Simulation summary

[LAK + Boltzmann transport with a constant mean free path] La3In4Ge [I4/mcm], r2SCAN structure (remark: the same calculation in r2SCAN missed its lab check; the mean Hall coefficient's sign depends on the scattering that is assumed): normal Hall coefficient at 295 K (low field along a, negative for n-type conduction) = -0.970 ×10⁻¹⁰ m³/C, initial slope dρ_H/dB of the ordinary Hall resistivity at 295 K for B ∥ c (negative if electron-like) = 6.23 ×10⁻¹⁰ m³/C, orientation-averaged normal Hall coefficient at 295 K (low field, negative for n-type conduction) = 1.43 ×10⁻¹⁰ m³/C